First-principles data

Within r2SCAN+rVV10, a C atom (in C2F3O2; bonded to 3 F and C) of the adsorbed product of the step OH* + CF3COOH → O2CCF3* + H2O on OH-terminated amorphous SiO2 (4.1 OH nm⁻²) (coverage 0.69 per nm²) (remark: one small patch, and a learned potential made the glass; the surface is metastable, as it has a lower form; the product may have lower forms) is found to have a shortest C–F bond length of 1.32 angstrom, a longest C-F bond distance of 1.34 angstrom, a r(C-C) of 1.55 angstrom and a perpendicular height above the outermost heavy atom of the adsorbate-free substrate of 0.8 angstrom.